compound; space group; theory; remark; enthalpy of mixing ΔH_mix from the C2/m end members NaBiTi2O6 and NaBiZr2O6 [meV atom⁻¹]
Bi1 Na1 O6 Ti1 Zr1; Cm; hybrid DFT (HSE06); doubtful: it includes the strain energy of another functional's geometry; 2.440